| compound | symmetry | system | method | remark | result |
|---|---|---|---|---|---|
| MoP | P-6m2 | dissolved Cu, rich limits set by the pure elements or spontaneous vacancies, ignoring other compounds | PBEsol on r²SCAN geometries | the same calculation in r2SCAN missed its lab check; this route is in doubt | activation energy for Mo-vacancy-mediated diffusion at equilibrium under Mo-rich conditions, referenced to the most stable site 7.51 eV; equilibrium activation energy for diffusion by the Mo vacancy mechanism, relative to its most stable site (P-rich limit) 4.66 eV |
| Mo2C | Pbcn, no. 60 | tungsten impurity atoms dissolved, rich limits from the elemental reference phases or the onset of spontaneous vacancy formation, neglecting secondary compound phases | RPBE on r²SCAN geometries | the same calculation in r2SCAN missed its lab check | activation energy for Mo-vacancy-mediated diffusion at equilibrium under Mo-rich conditions, referenced to the most stable site 5.08 eV; equilibrium activation energy for diffusion by the Mo vacancy mechanism, relative to its most stable site (C-rich limit) 4.81 eV |
| MoC | P-6m2, no. 187 | copper impurity atoms dissolved, rich limits from the elemental reference phases or the onset of spontaneous vacancy formation, neglecting secondary compound phases | r2SCAN | this method missed its lab check | activation energy for Mo-vacancy-mediated diffusion at equilibrium under Mo-rich conditions, referenced to the most stable site 8.13 eV; equilibrium activation energy for diffusion by the C vacancy mechanism, relative to its most stable site (Mo-rich limit) 4.43 eV; equilibrium activation energy for diffusion by the Mo vacancy mechanism, relative to its most stable site (C-rich limit) 7.70 eV; activation energy for C-vacancy-mediated diffusion at equilibrium under C-rich conditions, referenced to the most stable site 5.72 eV |
| MoN | Pnma, no. 62 | aluminum impurity atoms dissolved, rich limits from the elemental reference phases or the onset of spontaneous vacancy formation, neglecting secondary compound phases | RPBE on r²SCAN geometries | the same calculation in r2SCAN missed its lab check; the perfect host can distort, which makes this less sure; this route is in doubt | activation energy for Mo-vacancy-mediated diffusion at equilibrium under Mo-rich conditions, referenced to the most stable site 2.82 eV; equilibrium activation energy for diffusion by the Mo vacancy mechanism, relative to its most stable site (N-rich limit) 2.38 eV |